[r²SCAN] added Ag atom in a-Ta2O5, charge +2, mean over cells' lowest sites (remark: a learned potential made the glass): Bader charge of Ag = 1.07 e, net spin moment = 1 μB
[RPBE//rev-vdW-DF2] MoF6 adsorbed on Si-terminated Mo3Si(110) precovered with 5.2 I per nm², 1.35 nm² cell (remark: the same calculation in rev-vdW-DF2 missed its lab check on clean surfaces): adsorption energy (negative if bound) = -0.42 eV, change in adsorption energy from the clean surface (positive if weaker) = 0.84 eV
[ωB97X-D3(BJ)] transition state of the gas-phase ligand exchange AlH(CH3)2 + Si(CH3)3(N(CH3)2) → AlH(N(CH3)2)(CH3) + Si(CH3)4, singlet path: magnitude of the imaginary frequency = 225 cm-1, Al-Si distance (additional bond between the two reactants) = 2.79 Å, Al-Si Mayer bond order (additional bond between the two reactants) = 0.12, total Hirshfeld charge on the first reactant's atoms = -0.05 e
[r²SCAN] Cu (copper) [Fm-3m], ordered alloy with Ge substituting for 1 of 16 Cu atoms, neutral Cu15Ge cell of symmetry Im-3m, in tension along [110], other stresses relaxed: transverse strain (along [001], at 8.8% tensile strain) = -8.8 %, transverse strain (along [001], at 10% tensile strain) = -10.5 %
[BEEF-vdW on rev-vdW-DF2 geometries] bare β-Mo2N(001), ordered monolayer of the carboxylic acid C19H38O2 (R-COOH → RCOO* + ½ H2, R = octadecyl), 3.69 molecules per nm², 2 per cell (remark: not checked against measurements; r2SCAN+rVV10's magnetism here may be an artefact): work function of the uncoated surface = 4.06 eV
[r2SCAN-D4//ωB97X-D3(BJ)] gas-phase dissociative ionization e⁻ + Hf(NMe2)3(OAc) → Hf(NMe2)2(OAc)⁺ + NMe2 + 2 e⁻ (remark: not checked against measurements): thermochemical threshold energy at 0 K = 8.82 eV
[ωB97M-V/SMD//B3LYP-D4] aqueous oxidation of the Si-Si bond of SiF3-SiH2BH3⁻ (a cluster model of boron-doped silicon) by HO2⁻, 3 further explicit waters, etchant at 1 mol/L, multistep oxidation (remark: this method missed its lab check; no saddle was found, so a constrained structure stands in for it; continuum solvation is poor at so high a charge): electronic energy of the first transition state relative to the separated reactants (Si-O forms) = -22.4 kJ/mol
[HSE06 on r2SCAN geometries] amorphous indium zinc oxide with an atomic In:Zn ratio of 5:1, In atom (bonded to 5 O; 3.88 Å from the defect) at an O vacancy holding one H (charge +1; as H on metal; the missing O was bonded to 2 In and 1 Zn; nearest metals Zn at 1.9 Å, In at 2.2 Å, In at 2.6 Å, Zn at 2.7 Å and In at 3.3 Å) (remark: such values missed their lab check, which had only other elements; a learned potential made the glass; includes a lasting rearrangement of the glass; the sign means little, as η is near 1): quadrupole coupling C_Q of ¹¹⁵In = -205 MHz
[HSE] β-gallium(III) oxide, iron–fluorine complex (FeGa–FO), in its lowest form at each charge (remark: not checked against measurements): transition level above valence band (+1/0) = 3.01 eV, pressure coefficient of the transition level's height above the valence band (+1/0) = 15 meV/GPa, pressure coefficient of the transition level's depth below the conduction band (+1/0) = 31 meV/GPa
[harmonic transition-state theory on RPBE//rev-vdW-DF2] elementary step (CH3)2NNH2* + O* ⟶ CH3N(CH2)NH2* + OH* on O-precovered Ru(0001) at 9.8 O per nm², 1.02 nm² cell (remark: may be too fast, as any rise to the separated fragments isn't counted): log10 of the forward rate constant in s⁻¹ (200 °C, per site at unit coverages) = 3.6, log10 of the forward rate constant in s⁻¹ (300 °C, per site at unit coverages) = 5.4, log10 of the forward rate constant in s⁻¹ (400 °C, per site at unit coverages) = 6.7
[HSE] a Si vacancy with added 3 H near the interface of HfSiO4 on Si(001), 3.1 Å into the Si from interface 1, the upper (001) face of Si against HfSiO4 (remark: one site in one model): net spin moment (charge state +1) = 0.00 μB
[DD-PBE0 on HSE06 geometries] corundum (aluminum oxide), hafnium–germanium complex (HfAl–GeAl), charge -1, spin 1/2, about C3 symmetry, nucleus: Al with 6 O at 1.85 to 1.98 Å, 4.73 Å from the atom with the most spin, mean of 3 alike (remark: the isotropic part lacks core polarization): isotropic ²⁷Al hyperfine coupling a = 4.57 MHz, axial ²⁷Al hyperfine coupling b (A∥ = a + 2b) = 0.36 MHz
[HISS] regular As-As bond with added H near the interface of Al2O3 on As-terminated GaAs(001), 1.0 Å into the GaAs from interface 1, the upper As-terminated (001) face of GaAs against Al2O3 (remark: one site in one model; not checked against measurements): binding energy (positive if bound) relative to a free H atom (charge 0 before and after) = 1.57 eV, binding energy (positive if bound) relative to a free H atom (charge -1 before and after) = 2.91 eV, binding energy (positive if bound) relative to a free H atom (Fermi level at mid-gap of GaAs) = 2.02 eV, binding energy (positive if bound) relative to a free H atom (Fermi level at the CBM of GaAs) = 2.83 eV
[r2SCAN on r2SCAN+rVV10 geometries] freestanding (111)-oriented Hf0.5Zr0.5O2 thin film 6 cation layers thick, cut from the ferroelectric orthorhombic Pca2_1 phase, polar axis c, Hf and Zr in alternate planes, 1×2 cell, with 2 × (OH⁻ added on the positive face and H⁺ added on the negative face), doped with 2 La for Hf and 1 O vacancy per 91 Å² cell, dopants in the middle layers (remark: not checked against measurements): solution energy (taking up hexagonal La2O3 and giving off monoclinic HfO2) = 0.773 eV per La
[harmonic transition-state theory on r2SCAN+rVV10//rev-vdW-DF2] H loss from AlH(CH3)2* to give Al(CH3)2* and H* on the Al-terminated (110) facet of Al3Ti already carrying 10.0 Cl adatoms per nm², 1.4 nm² cell (remark: the same calculation in rev-vdW-DF2 missed its lab check on clean surfaces' barriers; the surface itself rearranges; an adsorbed state may be short-lived; the layer has a lower arrangement that the search missed; the barrier may be far too high, as the path may not begin at the reactant's lowest pose; the saddle has no imaginary mode on a rigid slab; may include a further rebuilding of the surface): log10 of the forward rate constant in s⁻¹ (200 °C) = 6.0, log10 of the forward rate constant in s⁻¹ (300 °C) = 7.1, log10 of the forward rate constant in s⁻¹ (400 °C) = 7.8
[HSE] As vacancy near the heterointerface of In0.5Ga0.5As grown pseudomorphically on InP(001), 0.8 Å into the In0.5Ga0.5As from interface 1, at a site bonded to 1 Ga + 3 In, Fermi level at the VBM of In0.5Ga0.5As, against grey As (remark: one site in one model; not checked against measurements): formation energy (charge +3) = 2.74 eV, formation energy (charge +2) = 2.70 eV, formation energy (charge +1) = 2.20 eV, formation energy (charge 0) = 2.89 eV, formation energy (charge -1) = 3.45 eV